DFT results

At the DFT (PBEsol) level, the (100) surface of Hf6FeNi in I4/mmm (4.5 Å film) shows a near-Fermi-level density of states (DOS, window half-width ≈ 0.2 eV) of 1.131 states/eV per atom.